Simulation summary

Si on C's site near the interface of nitrided SiO2 on the polar faces of 4H-SiC, 3.1 Å into the 4H-SiC from interface 2, the C face, (000-1), of 4H-SiC against nitrided SiO2, at a site bonded to 4 Si by HISS (remark: one site in one model; the same calculation in HSE06 missed its lab check) → Fermi level above the 4H-SiC VBM at which charge states 0 and -2 have equal formation energy 3.17 eV